Calculated properties

compound  method  remark  log10(kf/s⁻¹) at 200 °C  log10(kf/s⁻¹) at 300 °C  log10(kf/s⁻¹) at 400 °C  log10 of the reverse rate constant in s⁻¹ at 300 °C, per site at unit coverages  log10 of the reactive sticking coefficient at 300 °C
splitting of chemisorbed Al(CH3)F2 into adsorbed Al(CH3)F and a fluorine adatom on Al-terminated Al3Ti(110)  harmonic transition-state theory on r²SCAN+rVV10//rev-vdW-DF2  the same calculation in rev-vdW-DF2 missed its lab check on barriers  5.9  7.2  8.1  11.3  0.0